Calculated properties

BEEF-vdW predicts that CaSc2O4 in Pnma has a calculated smallest direct gap of 3.570 eV.
LDA predicts that AlSbSe in P2<sub>1</sub>/m, monoclinic (in the unit cell of AlBiSe) has a calculated smallest direct gap of 1.167 eV.
GW (G₀W₀@r2SCAN) predicts that GeIBr<sub>2</sub> in C2/m, monoclinic (at 2 GPa) has a calculated smallest direct gap of 4.360 eV.
GGA-PBEsol gives SnZrS<sub>2</sub>Se<sub>2</sub> in P3m1, trigonal ((0001) in-plane biaxial strain of -2.4%) a calculated smallest direct gap of 1.036 eV.
PBE0 predicts that Al<sub>3</sub>InPSb<sub>3</sub> in R3m, rhombohedral has a calculated smallest direct gap of 1.541 eV.
HSE06+D3(BJ) predicts that C<sub>16</sub>H<sub>22</sub>S<sub>8</sub> in P-1, triclinic (remark: doubtful: the cell isn't fully relaxed) has a calculated smallest direct gap of 1.903 eV.
HSE gives CSi5 in C222 a calculated smallest direct gap of 0.411 eV.
HSE gives LaLuV2O8 in I-4m2 (-0.8% biaxial strain in the (100) plane) a calculated smallest direct gap of 4.525 eV.
optB88-vdW predicts that Zn4SeTe2S in Cm (+0.8% uniaxial strain along [001]) has a calculated smallest direct gap of 0.947 eV.
r²SCAN predicts that titanite-type CaGe2O5 in C2/c (+1.8% shear strain between [100] and [010]) has a calculated smallest direct gap of 3.378 eV.
mBEEF gives Sn<sub>2</sub>BaO<sub>3</sub> in C2/c, monoclinic (at 0.5 GPa) a calculated smallest direct gap of 1.891 eV.
HISS gives Hf<sub>4</sub>N<sub>2</sub>O<sub>5</sub> in I4cm, tetragonal a calculated smallest direct gap of 4.922 eV, a hole mass (harmonic mean over directions) of 1.591 m_e, a shear modulus (Hill average) of 135.0 GPa, a Young's modulus (Hill average) of 344.2 GPa, an elastic constant C11 of 498.1 GPa and an elastic constant C12 of 141.6 GPa.
r²SCAN gives TiLaNO<sub>2</sub> in I2<sub>1</sub>2<sub>1</sub>2<sub>1</sub>, orthorhombic a calculated smallest direct gap of 1.669 eV.
OFR2 predicts that lithium hexahydridoplatinate(IV) in Fm-3m, cubic has a calculated smallest direct gap of 4.578 eV.
HSE predicts that Sr2UPbO6 in Fm-3m has a calculated smallest direct gap of 2.341 eV.
GGA-PBEsol gives germanium(IV) selenide in I-42d, tetragonal (under biaxial strain of +2.4% in the (001) plane, other dimensions fixed) a calculated smallest direct gap of 1.650 eV. As measured, unstrained GeSe2 (P21/c) has a band gap of 2.5 eV (crystalline).
HSE06+D3 predicts that C<sub>4</sub>H<sub>7</sub>BrClNS<sub>2</sub> in Cc, monoclinic (at 2 GPa) has a calculated smallest direct gap of 3.601 eV.
HSE gives ScAlO3 in P63/mmc a calculated smallest direct gap of 4.955 eV.
r²SCAN gives MgCaC<sub>2</sub>N<sub>4</sub> in R-3m, rhombohedral a calculated smallest direct gap of 4.388 eV.
DD-r2SCANH predicts that BiBaSbO<sub>6</sub> in P312, trigonal has a calculated smallest direct gap of 4.338 eV.
GW (G₀W₀@r2SCAN) predicts that lithium bisulfide in Pmc2<sub>1</sub>, orthorhombic has a calculated smallest direct gap of 6.129 eV.
Hartree-Fock predicts that NbInP<sub>2</sub>O<sub>8</sub> in C2/m, monoclinic (at 6 GPa) has a calculated smallest direct gap of 7.965 eV.
r²SCAN predicts that Sc<sub>2</sub>H<sub>2</sub>FBr<sub>3</sub> in P3m1, trigonal has a calculated smallest direct gap of 3.428 eV.
GW (G₀W₀@HSE06) gives cinnabar-type mercury(II) selenide in P3<sub>2</sub>21, trigonal (+3.6% [11-20]/[1-100] shear strain) a calculated smallest direct gap of 1.750 eV and a median energy of the optical transitions of 4.540 eV. In the lab, unstrained HgSe (F-43m) shows a band gap of 0.0 eV (zero-gap material).
HSE predicts that Ag₂SrSiTe₄ in I222, no. 23 has a calculated smallest direct gap of 0.332 eV and a hole mass (harmonic mean over directions) of 0.256 m_e.
PBEsol+D3 predicts that C<sub>6</sub>H<sub>14</sub>N<sub>2</sub>Te<sub>10</sub> in P-1, triclinic (-2.4% uniaxial deformation along [100], cell otherwise fixed) has a calculated smallest direct gap of 0.849 eV.
MS1 gives C<sub>5</sub>H<sub>3</sub>Cl<sub>2</sub>HgI<sub>2</sub>N in C2/c, monoclinic a calculated smallest direct gap of 2.754 eV.
HSE gives PbBaCl<sub>4</sub> in P4/mmm, tetragonal a calculated smallest direct gap of 4.772 eV, a shear modulus (Hill average) of 11.50 GPa, a Young's modulus (Hill average) of 31.10 GPa, an elastic constant C11 of 50.68 GPa, an elastic constant C12 of 31.94 GPa and an elastic constant C13 of 21.57 GPa.
MN15-L predicts that Zn3S2Se in P63mc (at 2 GPa) has a calculated smallest direct gap of 2.618 eV.
rVV10 predicts that C<sub>7</sub>H<sub>3</sub>F<sub>2</sub>N in P2<sub>1</sub>/m, monoclinic (at 6 GPa) has a calculated smallest direct gap of 2.867 eV.
HSE03+SOC gives Al<sub>4</sub>NP<sub>2</sub>As in P3m1, trigonal (at 7.5 GPa) a calculated smallest direct gap of 0.551 eV.
r2SCANh gives PdSrSb<sub>2</sub>O<sub>6</sub> in R3, rhombohedral a calculated smallest direct gap of 1.373 eV.